1. Ga$_7$Cu$_5$Sc (#5), neutral carbon at an interstitial site, simulation box of 26 atoms: r²SCAN maximum change in position of a host atom 0.503 Å
2. HgP$_2$ (#164): HSE06+D3(BJ) electronic density of states near the Fermi level (within about 0.4 eV) 0.019 states/eV per atom